Computed values

crystal & case & theory & remark & change in the ferromagnetic slab's spin moment on coating [μB per molecule] \\
\hline
Ni(111) (clean surface) & ordered monolayer of the carboxylic acid C7H5F9O2 (R-COOH → RCOO* + ½ H2, R = 1H,1H,2H,2H-perfluorohexyl), 1-molecule cell, 2.4 molecules/nm² & rev-vdW-DF2 & not checked against measurements; uncertain by about 0.2 μB & 0.2 \\